silicon (Si), Y_Si, total spin moment of 0 μB in the +1 charge state and 1 μB in the 0 charge state
functional: DD-r2SCAN
mass-weighted structural difference ΔQ = (Σ mi ΔR_i²)^½ between charge states +1 and 0: 5.24 amu^½ Å
peak atomic displacement for the +1/0 charge-state pair: 0.42 Å

surface decomposition of CH3CHCH* to CH3CCH* + H* on the Al termination of θ-CuAl2(001)
functional: optB88-vdW//rev-vdW-DF2
remark: not checked against measurements
reaction energy with each species adsorbed separately: 0.60 eV

L12 AgPt3, at the r2SCAN equilibrium geometry
functional: DFT (r2SCAN)
mean Fermi velocity vF: 6.09 ×10⁵ m/s

non-crystalline InGaZnO4, H atom (neighbours In at 1.87 Å (which has 5 O), In at 2.09 Å (4 O); nearest O at 2.65 and 2.73 Å) at an O vacancy holding one H (charge 0; as H on metal; the missing O was bonded to 1 In, 1 Ga and 1 Zn; nearest metals In at 1.9 Å, Zn at 2.0 Å, Ga at 2.3 Å, In at 2.8 Å and In at 3.5 Å)
functional: HSE06 on r2SCAN geometries
remark: not checked against measurements; a learned potential made the glass; it may ionize in a larger cell; this form is never the stable one in HSE06
¹H isotropic hyperfine coupling constant: 110 MHz
¹H hyperfine interaction along the principal axis of weakest coupling: 104 MHz
A_mid(¹H) (hyperfine principal value of intermediate magnitude): 104 MHz
A_max(¹H) (hyperfine principal value of largest magnitude): 122 MHz

otherwise H-covered diamond(001)-2×1, reaction H(g) + CH3* → CH2* + H2(g) (abstraction by a radical) at a surface C atom, C-H at a neighbouring site, 1.01 nm² periodic surface cell
functional: rev-vdW-DF2//r2SCAN+rVV10
remark: r2SCAN+rVV10 missed its lab check on barriers
activation energy from the adsorbed state: 0.16 eV
energy of the transition state above the separated reactants: 0.05 eV
Ea,rev (from adsorbed products): 0.46 eV
Ea,overall incl. desorption (largest energy increase from any state to a later one): 0.16 eV

Si antisite (Co site, 0.9 Å below the surface) in Co/Si-terminated CoSi(100), Si shifts off the site during geometry optimization
functional: rev-vdW-DF2
remark: this method missed its lab check on pure metals; the clean slab may be magnetic
substitution energy of Si for Co relative to solid Si and ferromagnetic bulk Co: 0.92 eV

SiO2(101) (α-cristobalite, single SiOH: 4.9 nm⁻²), O atom (in CH2O; bonded to C, and to Si of the surface) of reacted HCHO (turned into CH3O2 (with OH from the slab, on Si)), 0.61 nm⁻² coverage
functional: r2SCAN ΔSCF on r2SCAN+rVV10 geometries
remark: not checked against measurements; other products may be lower
O 1s binding energy shift relative to O bonded to C in gas-phase HCHO: -1.34 eV
initial-state component of the O 1s binding energy shift with respect to O bound to C in gaseous HCHO: 0.17 eV
final-state contribution to the O 1s core-level shift relative to O bonded to C in gas-phase HCHO: -1.51 eV

OH-terminated amorphous Al2O3 (7.2 OH nm⁻²), bis(ethylcyclopentadienyl)ruthenium adsorbed on a full inhibitor layer of (dimethylamino)trimethylsilane (bound by SiMe3(NMe2) + H* → SiC3H9* + C2H7N; 2.7 per nm²), less one molecule per cell,, lateral cell area: 1.11 nm²
functional: transition-state theory on optB88-vdW//r2SCAN+rVV10
remark: not checked against measurements; one patch of a glass that a learned potential made; the slab has a lower form; with estimated vibrations
Arrhenius activation energy for molecular desorption (250 °C): 1.10 eV
150 °C rate constant for desorption as the intact molecule, as log10(k/s⁻¹): 5.1
250 °C rate constant for desorption as the intact molecule, as log10(k/s⁻¹): 7.6
350 °C rate constant for desorption as the intact molecule, as log10(k/s⁻¹): 9.3